* Zn2K2O3 (space group P2_1/c): r²SCAN shifted to the HSE06 gap direct-transition absorption onset at α = 1 × 10⁴ cm⁻¹ 3.21 eV, computed excess of the optical onset over the energy gap 0.06 eV, direct-transition absorption onset at α = 10 × 10⁴ cm⁻¹ 4.01 eV, α at 589 nm (direct transitions only) 0.00 per μm, limiting efficiency of a 0.5-micrometre-thick solar cell based on the direct absorption spectrum 2.7 %
* CrLiP2S7 (space group C2): r²SCAN+rVV10 shifted to the HSE06 gap direct-transition absorption onset at α = 1 × 10⁴ cm⁻¹ 3.06 eV, computed excess of the optical onset over the energy gap 0.04 eV, direct-transition absorption onset at α = 10 × 10⁴ cm⁻¹ 3.47 eV, α at 589 nm (direct transitions only) 0.00 per μm, limiting efficiency of a 0.5-micrometre-thick solar cell based on the direct absorption spectrum 3.7 %
* BiPtSbO6 (space group P-31c): r²SCAN shifted to the HSE06 gap direct-transition absorption onset at α = 1 × 10⁴ cm⁻¹ 3.01 eV, computed excess of the optical onset over the energy gap 0.18 eV, direct-transition absorption onset at α = 10 × 10⁴ cm⁻¹ 3.61 eV, α at 589 nm (direct transitions only) 0.00 per μm, limiting efficiency of a 0.5-micrometre-thick solar cell based on the direct absorption spectrum 4.5 %
* Fe2Cs3Cl9 (space group P6_3/mmc): r²SCAN+U+rVV10 shifted to the HSE06 gap direct-transition absorption onset at α = 1 × 10⁴ cm⁻¹ 3.31 eV, computed excess of the optical onset over the energy gap 0.15 eV, direct-transition absorption onset at α = 10 × 10⁴ cm⁻¹ 3.43 eV, α at 589 nm (direct transitions only) 0.00 per μm, limiting efficiency of a 0.5-micrometre-thick solar cell based on the direct absorption spectrum 2.2 %
* Rb2SiSe3 (space group C2/m): r²SCAN+rVV10 shifted to the HSE06 gap direct-transition absorption onset at α = 1 × 10⁴ cm⁻¹ 3.52 eV, computed excess of the optical onset over the energy gap 0.59 eV, direct-transition absorption onset at α = 10 × 10⁴ cm⁻¹ 4.16 eV, α at 589 nm (direct transitions only) 0.00 per μm, limiting efficiency of a 0.5-micrometre-thick solar cell based on the direct absorption spectrum 1.1 %
* TlCs2Cl3 (space group R-3c): r²SCAN+rVV10 shifted to the HSE06 gap direct-transition absorption onset at α = 1 × 10⁴ cm⁻¹ 4.62 eV, computed excess of the optical onset over the energy gap 0.10 eV, direct-transition absorption onset at α = 10 × 10⁴ cm⁻¹ 5.03 eV, α at 589 nm (direct transitions only) 0.00 per μm, limiting efficiency of a 0.5-micrometre-thick solar cell based on the direct absorption spectrum 0.0 %
* EuCaI4 (space group P2/m): r²SCAN+rVV10 shifted to the HSE06 gap direct-transition absorption onset at α = 1 × 10⁴ cm⁻¹ 3.13 eV, computed excess of the optical onset over the energy gap 0.07 eV, direct-transition absorption onset at α = 10 × 10⁴ cm⁻¹ 6.61 eV, α at 589 nm (direct transitions only) 0.00 per μm, limiting efficiency of a 0.5-micrometre-thick solar cell based on the direct absorption spectrum 3.3 %
* Mo6FeNa9O24 (space group R-3): r²SCAN+U shifted to the HSE06 gap direct-transition absorption onset at α = 1 × 10⁴ cm⁻¹ 4.30 eV, computed excess of the optical onset over the energy gap 0.26 eV, direct-transition absorption onset at α = 10 × 10⁴ cm⁻¹ 4.90 eV, α at 589 nm (direct transitions only) 0.00 per μm, limiting efficiency of a 0.5-micrometre-thick solar cell based on the direct absorption spectrum 0.0 %
* C18H17BrN2O2 (space group P2_1): r²SCAN+rVV10 shifted to the HSE06 gap direct-transition absorption onset at α = 1 × 10⁴ cm⁻¹ 4.25 eV, computed excess of the optical onset over the energy gap 0.18 eV, direct-transition absorption onset at α = 10 × 10⁴ cm⁻¹ 4.25 eV, α at 589 nm (direct transitions only) 0.00 per μm, limiting efficiency of a 0.5-micrometre-thick solar cell based on the direct absorption spectrum 0.0 %
* CeI2O6F2 (space group Pna2_1): r²SCAN shifted to the HSE06 gap direct-transition absorption onset at α = 1 × 10⁴ cm⁻¹ 2.90 eV, computed excess of the optical onset over the energy gap 0.07 eV, direct-transition absorption onset at α = 10 × 10⁴ cm⁻¹ 3.05 eV, α at 589 nm (direct transitions only) 0.00 per μm, limiting efficiency of a 0.5-micrometre-thick solar cell based on the direct absorption spectrum 5.8 %
* TlAgPu2Cl8 (space group P2/m): r²SCAN+rVV10 shifted to the HSE06 gap direct-transition absorption onset at α = 1 × 10⁴ cm⁻¹ 3.67 eV, computed excess of the optical onset over the energy gap 0.28 eV, direct-transition absorption onset at α = 10 × 10⁴ cm⁻¹ 5.85 eV, α at 589 nm (direct transitions only) 0.00 per μm, limiting efficiency of a 0.5-micrometre-thick solar cell based on the direct absorption spectrum 0.4 %
* CoCsC4O4 (space group I-4): r²SCAN shifted to the HSE06 gap direct-transition absorption onset at α = 1 × 10⁴ cm⁻¹ 5.26 eV, computed excess of the optical onset over the energy gap 0.20 eV, direct-transition absorption onset at α = 10 × 10⁴ cm⁻¹ 5.34 eV, α at 589 nm (direct transitions only) 0.00 per μm, limiting efficiency of a 0.5-micrometre-thick solar cell based on the direct absorption spectrum 0.0 %
* SrPbHg2F8 (space group I-4m2): r²SCAN shifted to the HSE06 gap direct-transition absorption onset at α = 1 × 10⁴ cm⁻¹ 4.41 eV, computed excess of the optical onset over the energy gap 0.69 eV, direct-transition absorption onset at α = 10 × 10⁴ cm⁻¹ 4.41 eV, α at 589 nm (direct transitions only) 0.00 per μm, limiting efficiency of a 0.5-micrometre-thick solar cell based on the direct absorption spectrum 0.0 %
* W2InLaBa3O12 (space group R3m): r²SCAN shifted to the HSE06 gap direct-transition absorption onset at α = 1 × 10⁴ cm⁻¹ 4.62 eV, computed excess of the optical onset over the energy gap 0.14 eV, direct-transition absorption onset at α = 10 × 10⁴ cm⁻¹ 4.94 eV, α at 589 nm (direct transitions only) 0.00 per μm, limiting efficiency of a 0.5-micrometre-thick solar cell based on the direct absorption spectrum 0.0 %
* KY(BH4)4 (potassium yttrium borohydride) (space group Cmcm): r²SCAN shifted to the HSE06 gap direct-transition absorption onset at α = 1 × 10⁴ cm⁻¹ 7.48 eV, computed excess of the optical onset over the energy gap 0.16 eV, direct-transition absorption onset at α = 10 × 10⁴ cm⁻¹ 7.57 eV, α at 589 nm (direct transitions only) 0.00 per μm, limiting efficiency of a 0.5-micrometre-thick solar cell based on the direct absorption spectrum 0.0 %
* NpNa2O2F4 (space group C2/m): r²SCAN shifted to the HSE06 gap direct-transition absorption onset at α = 1 × 10⁴ cm⁻¹ 4.82 eV, computed excess of the optical onset over the energy gap 0.71 eV, direct-transition absorption onset at α = 10 × 10⁴ cm⁻¹ 6.39 eV, α at 589 nm (direct transitions only) 0.00 per μm, limiting efficiency of a 0.5-micrometre-thick solar cell based on the direct absorption spectrum 0.0 %